Calculated properties

CuNiF6 in R-3
functional: Boltzmann equation in r²SCAN
relative coherence contribution to the lattice thermal conductivity at 300 K (BTE, r2SCAN): 8.24 %
average phonon broadening relative to mode frequency at 300 K from the BTE with the r2SCAN functional: 3.73 %

Ti$_{5}$Pb$_{5}$O$_{14}$ in P1
functional: r²SCAN+U
net magnetization: 0.0 Bohr magnetons per atom

InSc$_{3}$S$_{6}$ in R3
functional: r²SCAN's bands fitted to HSE06's (with spin-orbit coupling)
HSE06+SOC band gap of the bands used: 2.38 eV

Zn$_{2}$Na$_{3}$SbO$_{6}$ in C2/m
functional: DFT-HSE06
net magnetization: 0.0 Bohr magnetons per atom

Hg$_{2}$KCl$_{5}$ in P2$_{1}$/m
functional: r²SCAN+rVV10
wavenumber of the lowest optical phonon at the Γ point: 18 cm⁻¹
highest Γ-point phonon frequency including LO–TO splitting: 355 cm⁻¹

beta-copper tetraborate
functional: Boltzmann equation in r²SCAN+U
remark: without scattering by spins
κ$_{L}$,max/κ$_{L}$,min (r2SCAN+U, 300 K): 1.49
smallest eigenvalue of the κ$_{lat}$ tensor (r2SCAN+U, T = 300 K): 22.8 W/mK
r2SCAN+U BTE lattice thermal conductivity κ$_{lat}$ at 300 K, averaged over x, y and z: 28.10 W/mK

Al$_{5}$Fe in I4/mcm
functional: r²SCAN+DMFT at 600 K with a fixed double counting
remark: with mostly assumed scattering
paramagnetic DMFT electronic thermal conductivity at 600 K: 17.8 W/mK

GaCdAgTe$_{3}$ in Cm
functional: DFT-r2SCAN
lattice thermal conductivity κ$_{a}$ at 300 K from r2SCAN BTE calculations: 1.75 W/mK
phonon thermal conductivity along b at 300 K from r²SCAN Boltzmann transport calculations: 2.22 W/mK
lattice contribution to the c-axis thermal conductivity at 300 K from Boltzmann transport theory at the r2SCAN level: 1.79 W/mK
Λ$_{50}$ at 300 K (phonon BTE, r2SCAN): 77.0 nm
isotope-pure κ$_{ph}$ at T = 300 K, averaged over directions (BTE, r2SCAN): 1.93 W/mK
four-phonon contribution to the total scattering rate of heat-carrying phonons at 300 K (BTE, r2SCAN): 25.7 %

Ti$_{4}$SiC$_{2}$ in Cmcm
functional: DFT-r2SCAN
phonon-limited resistivity at 300 K along the most conductive direction (r2SCAN, with any spin-orbit correction): 18.85 μΩ·cm

1T-WS$_{2}$ in P$\bar{3}$m1
functional: vdW-DF3-opt2
crystal density: 7.72 g cm⁻³
formation energy ΔE$_{cp}$ relative to the most competing phases: 290 meV per atom
DOS(E$_{F}$): 0.38 per eV per atom
lab value: WS2 (P63/mmc): density 7.6 g/cm³

Zr6PtSb2 in P-62m
functional: DFT-PBEsol
resistivity of a square wire of width 8 nm at 300 K: 24.9 μΩ·cm

Ga$_{4}$Tb$_{3}$Pr$_{2}$ in P2$_{1}$/c
functional: r²SCAN+rVV10
crystal density: 7.40 g cm⁻³
formation energy ΔE$_{cp}$ relative to the most competing phases: -12 meV per atom
DOS(E$_{F}$): 0.68 per eV per atom